[r²SCAN+rVV10] Ba3P [P63/mcm]: ΔHf = -0.70 eV per atom
[r²SCAN+rVV10] Zn2SnSiAs4 [I-42m]: formation energy with respect to competing phases = 13 meV per atom
[r²SCAN] SnAs₃ [Pnnm], temperature: 300: r2SCAN BTE lattice thermal conductivity along c at room temperature = 17.46 W/(m K)
[phonons alone in r²SCAN, at 300 K] Os₂B [P6₃/mmc]: electron λ_mfp (300 K, r2SCAN) = 12.2 nm
[r²SCAN] ZnAl₂Zr₆N₉ [R3m]: net spin moment = 0.00 μB/atom
[r²SCAN+rVV10] TmS₂ [P4/nmm]: bulk modulus B = 107 GPa
[HSE06+D3] Cs₂KSb [P6₃/mmc]: net spin moment = 0.00 μB/atom
[GGA-PBEsol] TcRuSi [I4mm]: V/N = 12.9 Å3/atom